Simulation summary

bare RuAl(110) surface, surface Al atom (bonded to 6 Ru and 3 Al, and to C and W of the adsorbate; 0.1 Å below the adsorbate-free surface's top heavy atom) beside intact adsorbed W(CO)6, coverage = 1.00/nm2 by r2SCAN ΔSCF on r2SCAN+rVV10 geometries (remark: its lab check passed, but had no case like this; at best metastable, as a reacted form is lower) -> Al 2p3/2 BE shift from the substrate signal 0.59 eV, Al 2p3/2 CLS in the initial-state approximation, relative to the substrate peak 0.67 eV, Al 2p3/2 final-state shift vs. the substrate line -0.08 eV
fluorinated α-Al2O3(0001) (15.3 bridging F/nm²), surface Al atom (bonded to 2 F and 3 O, and to N of the adsorbate; 0.8 Å below the adsorbate-free surface's top heavy atom; one of 2 alike) beside reacted NH (turned into FHN (with F from the slab, on Al)), coverage = 0.73/nm2 by r2SCAN ΔSCF on r2SCAN+rVV10 geometries (remark: its lab check passed, but had no case like this; other products may be lower) -> Al 2p3/2 BE shift from the substrate signal -0.15 eV, Al 2p3/2 CLS in the initial-state approximation, relative to the substrate peak -0.41 eV, Al 2p3/2 final-state shift vs. the substrate line 0.26 eV
bare NiAl(110) surface, surface Al atom (bonded to 6 Ni and 2 Al, and to N of the adsorbate; 0.2 Å above the adsorbate-free surface's top heavy atom) beside intact adsorbed MeNH2, coverage = 1.08/nm2 by PBEsol ΔSCF on r2SCAN+rVV10 geometries (remark: its lab check passed, but had no case like this) -> Al 2p3/2 BE shift from the substrate signal 0.31 eV
bare AlN(10-10), surface Al atom (bonded to 3 N, and to F of the adsorbate; 0.1 Å above the adsorbate-free surface's top heavy atom; Al-N 1.84 to 1.92 Å, Al-adsorbate F 1.68 Å) beside reacted SF6 (split into F3S (on N) and 3 × F (on Al)), coverage 1.08 per nm² by r2SCAN ΔSCF on r2SCAN+rVV10 geometries (remark: its lab check passed, but had no case like this; other products may be lower) -> Al 2p3/2 BE shift from the substrate signal -0.02 eV, Al 2p3/2 CLS in the initial-state approximation, relative to the substrate peak -0.45 eV, Al 2p3/2 final-state shift vs. the substrate line 0.43 eV